Calculated properties

We ran r²SCAN with HSE06 band edges on the interface between Hf and InAs(001) (remark: this method failed a lab check: a barrier's change between two contacts on one III–V crystal; this method failed a lab check: a barrier's change between two nitrides or other such compounds on Si or Ge) and found that its electron Schottky barrier is -0.45 eV and its hole Schottky barrier is 0.70 eV.
When the interface between V3Sn and diamond(110) is calculated with r2SCAN meta-GGA, the γ_int is 2.79 J/m².
When SrHf0.75Ti0.25O3/PbTiO3 on SrHf0.75Ti0.25O3(001) is calculated with a dielectric-dependent hybrid + SOC (remark: this method failed a lab check: barrier for electrons), the conduction band offset of PbTiO3 with respect to SrHf0.75Ti0.25O3 is -1.135 eV.
We ran r²SCAN with HSE06 band edges on crystalline W3ZrN4/a-HfSiO4, with 2 interfacial O atoms per nm² (remark: a learned potential made the glass; doubtful) and found that its hole Schottky barrier is 3.286 eV.
When a cubic Fe(110)/tetragonal AgGaSe2(110) junction is calculated with r²SCAN+rVV10 (remark: this method failed a lab check: work of separation), the ideal work of separation is 2.07 J/m².
We ran r²SCAN+rVV10 on a hexagonal AlN(11-20)/tetragonal Ba4As2O(001) junction and found that its ideal work of separation is 0.95 J/m², its d_min (film–substrate) is 2.63 Å and its interfacial dipole is 0.88 eV.
We ran r2SCAN meta-GGA on the interface between YPd3 and diamond(110) and found that its γ_int is 4.06 J/m².
We ran r²SCAN with HSE06 band edges on the interface between SnP3 and BeTe(110) (remark: this method failed its lab check) and found that its electron Schottky barrier is 1.64 eV and its hole Schottky barrier is 0.76 eV.
We ran r²SCAN+rVV10 on a tetragonal HfSiS(001)/hexagonal CdSe(10-10) junction (remark: this method failed a lab check: work of separation) and found that its ideal work of separation is 0.32 J/m².
When a film of tetragonal AlGaAs2(112) [zincblende (110)] on tetragonal InGaP2(112) [zincblende (110)], fit 2 is calculated with r²SCAN+rVV10 with dielectric-dependent hybrid r²SCAN band edges (remark: not checked against measurements), the valence band offset of AlGaAs2 with respect to InGaP2 is 0.11 eV and the conduction band offset of AlGaAs2 with respect to InGaP2 is 0.06 eV.
When Pnma PtSi(011) on I4/mmm BaO2(110) is calculated with r²SCAN+rVV10, the d_min (film–substrate) is 1.60 Å and the interfacial dipole is 3.29 eV.
When Fm-3m PrH2(111) on Fm-3m Ir(110) is calculated with r²SCAN+rVV10, the ideal work of separation is 3.45 J/m², the d_min (film–substrate) is 1.66 Å and the Φ(PrH2) − Φ(Ir) is -2.13 eV.
We ran r2SCAN meta-GGA on Pd3Sn on Ga2AsP(001) and found that its γ_int is 0.56 J/m².
We ran r2SCAN meta-GGA on Sn in place of Ge at the interface of NiGe(212) on Ge(001) (0.78×10¹⁴ per cm²) (remark: the Fermi level reaches a band edge; an idealized interface; this method failed its lab check) and found that its change in n-type Schottky barrier height (doped − undoped) is -0.01 eV.
When a film of Cd(0001) on TaN-terminated TaN(11−21) (ε-TaN type) is calculated with r²SCAN+rVV10, the ideal work of separation is 1.67 J/m², the work of adhesion (limited to the metal's work of cohesion) is 0.92 J/m², the angle of contact is 0 deg and the interfacial distance is 2.29 Å.
When the InGaAs2–a-Ti0.7Hf0.3O2 interface is calculated with r²SCAN with hybrid band edges (remark: a learned potential made the glass; this method failed its lab check), the conduction band offset of Ti0.7Hf0.3O2 with respect to InGaAs2 is 1.657 eV and the valence band offset of InGaAs2 with respect to Ti0.7Hf0.3O2 is 2.739 eV.